Simulation summary

With rev-vdW-DF2, we obtain for substitutional Pt on one Si site 0.4 Å below the Si-terminated ZrSi2(021) surface (axes c < a < b, Pt relaxes off the site) a distance from Pt to the nearest Zr of 2.92 Å.